Ag2TaNbO6 in P4/mmm, tetragonal (temperature: 300) was studied in self-consistent phonons (a learned potential corrected by r²SCAN, on DFT's structure as the potential relaxed it when warm), where its anharmonicity σ, without zero-point motion, at 300 K by SCPH in a potential corrected to r2SCAN equals 0.53.